Computed values

1. BaZn2PF3 in P4mm: r²SCAN net magnetic moment 0.00 μB per atom
2. Cu₂LiNaO₄ in P1̄, #2: PBEsol net magnetic moment 0.00 μB per atom
3. BiBaNaCl₆ in P312, #149: r²SCAN+rVV10 net magnetic moment 0.00 μB per atom
4. Ga₂Zn₂Ca₃ in Immm, #71: r²SCAN net magnetic moment 0.00 μB per atom
5. HfBaN₂ in P6₃/mmc, #194: r²SCAN net magnetic moment 0.00 μB per atom
6. Na₂SO₄-V: r²SCAN net magnetic moment 0.00 μB per atom
7. HgTlI in P4/nmm, #129: HSE06 net magnetic moment 0.00 μB per atom
8. CuThLiP₂ in Pnma, #62: LDA net magnetic moment 0.00 μB per atom
9. BiK₂CsF₆ in Cmmm, #65: HSE06 net magnetic moment 0.00 μB per atom
10. GaBF₄ in I4̄2m, #121: r²SCAN+rVV10 net magnetic moment 0.00 μB per atom
11. AlLi₃F₆ in C2/m, #12: r²SCAN net magnetic moment 0.00 μB per atom
12. LiScPt in F-43m: PBE net magnetic moment 0.00 μB per atom
13. CoTiH₃ in Cmcm, #63: r²SCAN net magnetic moment 0.00 μB per atom
14. NiPdZn2 in I4/mmm: r²SCAN net magnetic moment 0.00 μB per atom
15. Bi₂SnFr₂ in C2/m, #12: r²SCAN+rVV10 net magnetic moment 0.00 μB per atom
16. Os₂MgSi in Fm3̄m, #225: PBEsol net magnetic moment 0.00 μB per atom
17. SnLiSb₂ in R3̄m, #166: r²SCAN net magnetic moment 0.00 μB per atom
18. Al₂MgSr in Cmcm, #63: r²SCAN net magnetic moment 0.00 μB per atom
19. PbAu₂Sb in P6̄m2, #187: r²SCAN+rVV10 net magnetic moment 0.00 μB per atom
20. CaCuSiH in P-6m2: r²SCAN net magnetic moment 0.00 μB per atom
21. V₂BiSmO₈ in I4̄m2, #119: r²SCAN (remark: 4f moments left out) net magnetic moment 0.00 μB per atom
22. double perovskite MoCoBa₂O₆: r²SCAN+U net magnetic moment 0.00 μB per atom
23. CdGa2Ge2Te2Cl2 in P-3m1: r²SCAN+D4 net magnetic moment 0.00 μB per atom
24. tetragonal LiBO₂: r²SCAN net magnetic moment 0.00 μB per atom